Simulation summary

With r²SCAN+rVV10, we obtain for the band of the O-H stretch of hydrogen-bonded OH bonded to two Hf (the lower in wavenumber of 2 such; one mode per cell) at the reacting site after the step O-H* + MoOCl4 → O-MoOCl3* + HCl on hydroxylated (-111) surface of monoclinic HfO2 with 2.3 terminal OH/nm² and 2.3 bridging OH/nm² (cell area 1.3 nm²) (remark: not checked against measurements; other bonds also changed, which the equation doesn't show; the product may have lower forms) an integrated IR absorption intensity per cell, polarised along the surface normal of 120 km/mol.

With r²SCAN-D4/SMD//B3LYP-D4, we obtain for the aqueous cleavage of the Si-Si bond of SiF-Si across the dimer of a nine-atom cage cut from Si(100) and capped with H (a cluster model of silicon) by water (model with 3 extra explicit waters, reacting associatively in pure water) (remark: this method missed its lab check; the change with temperature is unreliable) a log10 of the Eyring rate constant per bond (s⁻¹) in pure water at 80 °C of 1.8 and a log10 of the Eyring rate constant per bond (s⁻¹) in pure water at 160 °C of 2.2.